monoclinic Br6Cu2K2Na [#12] by r2SCAN+U+rVV10 -> average Bader charge of K 0.87 e, average Bader charge of Na 0.87 e, average Bader charge of Cu 0.59 e, average Bader charge of Br -0.63 e
cubic Al6O16Sr4W [#217] by r2SCAN -> average Bader charge of Sr 1.67 e, average Bader charge of Al 2.57 e, average Bader charge of W 2.90 e, average Bader charge of O -1.56 e